First-principles data

Crystal  Space group  Functional  Result
HfTa3V8  P3m1, trigonal  TM  DOS within ~0.4 eV of EF 1.264 states/eV per atom
TiSn3S7Se  R3m, rhombohedral  LDA  calculated maximum gap around the Fermi energy 0.340 eV; calculated electronic gap between occupied and empty levels 0.340 eV